{"formula": "HCl-modified (0.9 nm⁻²) reconstructed a-InGaZnO4 surface with OH", "case": "recoil ejection of Cl from the surface, outermost Cl atom with 1 Cl-In bond to the surface, 4.817 eV recoil along the outward surface normal, 1.16 nm² cell, 0 K, single trajectory", "xc": "r²SCAN molecular dynamics", "remark": "a learned potential made the glass", "rise of the Cl (at 10.3 fs) [Å]": 0.52, "rise of the Cl (at 22.3 fs) [Å]": 1.06, "rise of the Cl (at 34.3 fs) [Å]": 1.55, "rise of the Cl (at 47.8 fs) [Å]": 2.03, "rise of the Cl (at 62.8 fs) [Å]": 2.51}